amorphous InGaZnO4 of low density (4.75 g/cm³), O atom (bonded to 3 In and 1 Ga at 1.92 to 2.41 Å), defect-free, quenched sample 5
functional: r²SCAN
remark: such values missed their lab check; a learned potential made the glass
oxygen-17 quadrupolar coupling C_Q: -2.93 MHz
EFG tensor asymmetry: 0.53